Computed values

ScMn2Pt9 (P4/mmm) by r2SCAN => Sc 3d electron count per atom (filled states) 1.9, occupied Sc 3d band centre relative to EF -3.20 eV, Mn 3d electron count per atom (filled states) 5.5, occupied Mn 3d band centre relative to EF -2.90 eV, Pt 5d electron count per atom (filled states) 9.0, occupied Pt 5d band centre relative to EF -3.45 eV
CsBaMn2I8 (#147) by r2SCAN+U+rVV10 => Cs 5p electron count per atom (filled states) 6.0, occupied Cs 5p band centre relative to EF -7.60 eV, Ba 5p electron count per atom (filled states) 6.0, occupied Ba 5p band centre relative to EF -12.52 eV, Mn 3d electron count per atom (filled states) 5.3, occupied Mn 3d band centre relative to EF -3.62 eV
Rb2U2ZrSe6 (#12) by r2SCAN+rVV10 => Rb 4p electron count per atom (filled states) 6.0, occupied Rb 4p band centre relative to EF -12.30 eV, U 6d electron count per atom (filled states) 2.1, U 5f electron count per atom (filled states) 3.1, occupied U 5f band centre relative to EF -0.68 eV, Zr 4d electron count per atom (filled states) 2.6
HfRhAl5 (P4/mmm) by r2SCAN => bulk modulus B0 125 GPa
MnFeCoSi (#216) by r2SCAN => shortest Fe–Co distance 2.44 Å, shortest Mn–Fe distance 2.44 Å, shortest Mn–Si distance 2.44 Å
YPd6Sb4 (#187) by r2SCAN => modulus of rigidity 25.2 GPa, E 70.6 GPa, Poisson's ratio ν 0.40, density 9.42 g/cm3, bulk modulus (K) 122 GPa, universal anisotropy index A^U 0.20
Ba2Pt4AgGa3 (#115) by r2SCAN => shortest Pt–Ga distance 2.54 Å, shortest Pt–Ag distance 2.71 Å, shortest Ba–Pt distance 3.38 Å
Zr5RuSb2 (#140) by r2SCAN => 450 nm reflectance 45 %, 550 nm reflectance 47 %, 633 nm reflectance 45 %, 650 nm reflectance 46 %
Ca2CuRh3O8 (#8) by r2SCAN => 44 component of the elastic stiffness tensor in Voigt notation 20.5 GPa, 55 component of the elastic stiffness tensor in Voigt notation 15.6 GPa, 66 component of the elastic stiffness tensor in Voigt notation 49.3 GPa, 15 component of the elastic stiffness tensor in Voigt notation -16.7 GPa, 25 component of the elastic stiffness tensor in Voigt notation -7.6 GPa, 35 component of the elastic stiffness tensor in Voigt notation -12.8 GPa
FrLi2Bi (#59) by r2SCAN+rVV10 => zz component of the Bi electric-field-gradient tensor in its principal axis system 14.8 ×10²¹ V/m², asymmetry parameter of the electric field gradient at Bi 0.47, magnitude of the Bi quadrupole coupling constant 151 MHz, maximum bismuth nuclear quadrupole resonance (NQR) frequency 24.8 MHz
Ca5In2Sb6 (#55) by r2SCAN+rVV10 => modulus of rigidity 24.3 GPa, E 61.0 GPa, Poisson's ratio ν 0.25, density 4.91 g/cm3, bulk modulus (K) 41.0 GPa, universal anisotropy index A^U 0.31; vs observed: shear modulus 21.9 GPa (speed of sound), density 4.9 g/cm³ (orthorhombic, calculated density), bulk modulus 38.2 GPa (speed of sound)
Ba2Ti4O9F2 (C2/m) by r2SCAN => energy spacing of the two uppermost valence bands 0.00 eV
CoMn2Se4 (C2/m) by r2SCAN => Co 3d PDOS at EF (states/eV/Co atom) 0.36, Mn 3d PDOS at EF (states/eV/Mn atom) 0.23, Se 4p PDOS at EF (states/eV/Se atom) 0.41
ZrRhIrZn (#216), 193Ir Mössbauer spectrum by r2SCAN => δIS (Ir, rel. to Ir metal) 0.16 mm/s, quadrupolar splitting for Ir 0.00 mm/s
Tb2Tl (#59) by r2SCAN (remark: metallic, and in good metals electrons carry most of the heat) => Pugh ratio (K/G) 2.14, longitudinal wave speed cL 3.04 km s⁻¹, transverse elastic wave velocity vt 1.63 km s⁻¹, average sound speed v_avg 1.82 km s⁻¹, Debye characteristic temperature 178 K, minimum phonon thermal conductivity 0.38 W/(m·K)
Zr6IrGe2 (#189) by r2SCAN => width of the hyperbolic region 0.00 eV, mean imaginary part of the interband dielectric function from 800 to 2500 nm 40